Computed values

Ni2 P1 Pd1, (010)-oriented slab, roughly 8 angstroms thick, using the ordered phase's crystallographic axes by r2SCAN => vacuum work function 4.70 eV
Pt in Fm-3m, Bi substituting for Pt, 1 in 27 by vdW-DF2 => electronic DOS in a window of about ±0.4 eV centered on the Fermi energy 1.610 states/eV per atom
ditungsten nitride in P63/mmc, neutral Va_W defect, periodic cell with 24 atoms by PBEsol => electronic DOS in a window of about ±0.4 eV centered on the Fermi energy 0.536 states/eV per atom
Rh3Co7 in P-6m2 by PBEsol => bulk modulus 245 GPa
S1 Se1 Te2 Zn4 in Cm by Stillinger-Weber (force field) => volume 24.9 Å³/atom
As2 Ga4 N1 P1 in Pmm2, C_N defect, 1 out of 4 by PBEsol => substitutional energy 1.81 eV
Co2 Si1 Ti1 (110) surface in Fm-3m, 8.0 Å slab by vdW-DF2 => calculated band-gap energy 0.00 eV
aragonite CaCO3 in Pnma, (001) surface, 4.0 Å film by r2SCAN+D3(BJ) => surface energy σ 0.81 J/m^2; vs experimental value: CaCO3 (R-3c): surface energy 0.23 J/m² (single crystal, solid-vapour)
In1 N6 Sc5 in Pmmm, neutral Va_Sc defect (site 2 of 3), periodic cell with 48 atoms by HISS (remark: doubtful: the moment doesn't fit the electron count, so bands are partly filled on this k-mesh) => calculated largest gap near E_F 0.923 eV, calculated HOMO-LUMO energy gap ΔE_HL 0.000 eV, total spin moment m_s of the cell 1.5 μ_B, largest local magnetic moment (spin contribution) 0.577 μ_B
Au2 Pt1 Y1 in I-4m2, neutral Va_Pt defect, 36-atom cell, μ_i = μ_i(pure element) by r2SCAN => formation energy 1.34 eV
Hf2AsP in R3m, neutral C interstitial, 52-atom cell, from the pure elements by PBEsol => formation energy 2.93 eV
Ge3 Rh5 (100) surface in Pbam, 13.5 Å slab by HSE06 => electronic DOS in a window of about ±0.2 eV centered on the Fermi energy 0.421 states/eV per atom